gaseous InMe(Me-amd), name: (N,N'-dimethylacetamidinato)(methyl)indium
functional: ωB97X-D3(BJ)
E_ZPE: 4.536 eV

monoclinic zirconium oxide [P2₁/c, no. 14], arsenic replacing oxygen (As_O), q = +1, 3-fold coordinated O site, host O–Zr bond lengths 2.05–2.16 Å
functional: r²SCAN
q_Bader(O) averaged over 2 atoms 2.9 Å from the defect center: -1.35 e
Bader charge of one Zr atom 3.2 Å from the defect center: 2.56 e
Bader charge of one O atom 3.3 Å from the defect center: -1.31 e
Bader charge of one O atom 3.4 Å from the defect center: -1.35 e
O QTAIM charge (single atom, 3.5 Å from the defect centre, lower-valued of 2 site types there): -1.36 e
partial charge q from Bader analysis of one O atom 3.5 Å away from the defect center, the higher in signed value of 2 types there: -1.29 e

amorphous In-Ga-Zn-O (In:Ga:Zn = 10:1:1), O atom (bonded to 4 In; to 3 In without the defect; 2.52 Å from the defect) at interstitial H (charge -1; as H on metal; nearest metals In at 1.8 Å, In at 1.9 Å, Ga at 3.1 Å, Ga at 3.3 Å and In at 3.3 Å)
functional: LAK on r2SCAN geometries
remark: such values missed their lab check; a learned potential made the glass; usually not the lowest form at this charge; includes a lasting rearrangement of the glass
oxygen-17 quadrupolar coupling C_Q: 2.93 MHz

MgO [Fm-3m], interstitial Cu, charge +1
functional: GGA-PBEsol
remark: rough, as an atom is too loosely held to be harmonic
direction-independent on-site spring constant k of copper: 14.8 eV/Å²

vacant O site in amorphous In–Zn oxide (In:Zn = 1:2), 156-atom supercell, sample 6
functional: HISS + transition-state theory with r2SCAN prefactors
remark: a learned potential made the glass; not checked against measurements; the highest saddle's energy is only estimated
Ea of defect diffusion in charge state +2, 100–400 °C: 1.59 eV
lg(D0 / cm² s⁻¹), charge state +2, Arrhenius fit over 100–400 °C: 0.6

β-gallia [C2/m, no. 12], vacancy–indium defect pair (v_O–In_Ga), charge 0, on the O site with 3 Ga at 1.84 to 1.94 Å and the Ga site with 4 O at 1.84 to 1.87 Å, atom: Ga with 3 O at 1.86 to 1.91 Å and 1 In at 2.56 Å, 1.7 Å from the defect
functional: PBEsol ΔSCF on r2SCAN geometries
remark: such values missed their lab check, which had only other elements
ΔEB(Ga 2p) relative to the same site in the perfect lattice: -0.30 eV
Ga 2p core-level shift with respect to the site-averaged pristine bulk value: -0.23 eV

amorphous Si₃₆O₇₅H₆ cell representing SiO₂ with one OH per six silicon atoms, one H2 molecule, single-cell bottleneck in a ring containing 12 silicon and 12 oxygen atoms, center-to-nearest-atom distance 2.43 Å in the pristine glass, closest approach 2.40 Å between H and O
functional: r2SCAN on r2SCAN+rVV10 geometries
remark: not checked against measurements; the glass is a bond-switching model
permeation activation energy EP (maximum along the most favorable pathway through the glass, measured from the free gas): 0.15 eV
migration barrier from the lowest-energy site to the highest saddle point on the most favorable path through the glass: 0.20 eV

interstitial hydrogen in amorphous indium gallium zinc oxide (In:Ga:Zn = 4:1:1), mean value over the sites
functional: HSE06 (relaxed in HSE06)
remark: a learned potential made the glass; probably too shallow; leaves out levels buried in the valence band, so may be too shallow
ε_occ(H) − E_CBM, q = -1: -1.81 eV

free-standing (001)-cut membrane of rutile-structured SnO₂ (P42/mnm) comprising 7 cationic layers, no adsorbates
functional: HSE06 on r2SCAN+rVV10 geometries
remark: not checked against measurements; the k-mesh can miss a band edge
ionisation energy I (mean of top and bottom faces): 7.47 eV
average electron affinity (EA) of the top and bottom surfaces: 5.21 eV
theoretical bandgap (counting any surface states): 2.3 eV

amorphous SiO2 with 4.1 Si-CH3 per nm², reaction Ru(tmm)(CO)3 → RuC7H6O3(CH3)* (in which the surface's Si-C bond parts, with what it took from the surface in brackets; Ru(tmm)(CO)3 = tricarbonyl(trimethylenemethane)ruthenium), 1.45 nm² cell, gas at 10 Pa
functional: transition-state theory on r2SCAN+rVV10
remark: this method missed its lab check on sticking probabilities; may include the release of crowding strain; one patch of a glass that a learned potential made; the saddle may be that of another motion; the slab may have a lower form; with estimated vibrations
log10(r_net / s⁻¹) per site at 150 °C, competing reactions neglected: -34.5
log10(r_net / s⁻¹) per site at 250 °C, competing reactions neglected: -27.5
log10(r_net / s⁻¹) per site at 350 °C, competing reactions neglected: -22.8
log10(r_net / s⁻¹) per site at 450 °C, competing reactions neglected: -19.3

the reaction BH2OC(CH3)(CHC(CH3)(O))* → acac* + BH2* on Ru(10-11), acac: acetylacetonate
functional: harmonic transition-state theory on rev-vdW-DF2
remark: this method missed its lab check on barriers
log10 of the forward rate coefficient in s⁻¹ at 200 °C: 4.5
log10 of the forward rate coefficient in s⁻¹ at 300 °C: 5.9
log10 of the forward rate coefficient in s⁻¹ at 400 °C: 6.9
log10 of the reverse rate constant in s⁻¹ at 300 °C, per site at unit coverages: 2.3
log10 of the probability of reaction per surface impingement from the gas at 300 °C: 0.0

amorphous In-Ga-Zn oxide (In:Ga:Zn = 1:2:1), O atom (bonded to 1 In and 2 Ga at 1.85 to 2.08 Å), defect-free, quenched sample 3
functional: HSE06 on r2SCAN geometries
remark: such values missed their lab check; a learned potential made the glass
oxygen-17 quadrupolar coupling C_Q: 5.09 MHz